formula	symmetry	case	method	average DOS within approximately ±0.4 eV of the Fermi level [states/eV per atom]
TiVMoCo	F-43m	neutral Ti vacancy, 32-atom cell	r2SCAN+rVV10	0.706